{"compound": "tetragonal Na4OI2", "space_group": "I4/mmm", "method": "r2SCAN+rVV10", "DOS effective mass of electrons m_de [m_e]": 0.29, "electron effective mass in the lightest direction [m_e]": 0.30, "largest principal value of the conduction-band effective mass tensor [m_e]": 0.30, "vertical energy gap from the conduction band edge to the next band up [eV]": 1.57, "hole density-of-states effective mass [m_e]": 8.62, "effective hole mass m_h* along the direction of smallest mass [m_e]": 4.60}